Computed values

PBEsol run on Co-substituted Σ5 (310)[001] STGB (Al site) of CsCl-type RuAl, segregant areal density 1.18 nm^-2 (remark: not checked against measurements) finished: segregation energy from the same sort of site in bulk RuAl (negative if bound) (most stable site) = -0.41 eV